DFT results

1. Ag2RaS2 (I41/amd): HSE calculated band gap 3.17 eV
2. CrF3 (Imma): HSE calculated band gap 5.12 eV